First-principles data

MgSn$_{3}$O$_{4}$ (space group I4mm) by HSE06+D3(BJ) (remark: doubtful: it includes the strain energy of another functional's geometry) → enthalpy of formation -1.55 eV per atom
SrScF$_{5}$ (space group Immm) by HSE06 → enthalpy of formation -4.13 eV per atom
Ru$_{2}$PtNiAl$_{4}$ (space group P4mm) by PET-OMat-S (machine-learned potential) → enthalpy of formation -0.76 eV per atom
TaCoPtAl$_{5}$ (space group Pmm2) by AM05 → enthalpy of formation -0.46 eV per atom
Ti$_{4}$WMn$_{5}$ (space group P4/mmm) by PBEsol → enthalpy of formation -0.27 eV per atom
GeO$_{2}$ (space group I4$_{1}$/amd) by r²SCAN+rVV10 (remark: doubtful: it includes the strain energy of another functional's geometry) → enthalpy of formation -1.83 eV per atom; vs experiment: GeO2 (phase not stated): formation enthalpy -580 kJ/mol (298 K)
KInO$_{2}$ (space group R-3m) by LDA → enthalpy of formation -1.57 eV per atom
HfWSi2C4 (space group P3m1), P3m1 order with 10% unlike pairs by HSE06 (remark: doubtful: it includes the strain energy of another functional's geometry) → enthalpy of formation 0.09 eV per atom
MgZn2S3 (space group I-4m2) by r2SCAN (remark: doubtful: it includes the strain energy of another functional's geometry) → enthalpy of formation -1.20 eV per atom
HfTa$_{6}$P$_{4}$ (space group P-6m2) by HSE06 → enthalpy of formation -0.85 eV per atom
Ga$_{2}$Al$_{2}$BAs$_{5}$ (space group R3m) by PET-OMAD-S (machine-learned potential) → enthalpy of formation -0.17 eV per atom
PtNb$_{2}$S$_{6}$ (space group C2/m) by rev-vdW-DF2 → enthalpy of formation -1.00 eV per atom